Calculated properties

Task: estimate the optB88-vdW result for Li4Ta3NbO12 (R3) (remark: doubtful: it includes the strain energy of another functional's geometry).
Answer: energy of mixing ΔE_mix (reference states: LiNbO3 and LiTaO3, both in space group R3c) 0.932 meV/atom

Q: What does LDA give for Li2TaNbO6 (R3) (remark: doubtful: it includes the strain energy of another functional's geometry)?
A: The energy of mixing ΔE_mix (reference states: LiNbO3 and LiTaO3, both in space group R3c) is 1.360 meV/atom.

Task: estimate the PBE result for Li4TaNb3O12 (R3) (remark: doubtful: it includes the strain energy of another functional's geometry).
Answer: energy of mixing ΔE_mix (reference states: LiNbO3 and LiTaO3, both in space group R3c) 1.698 meV/atom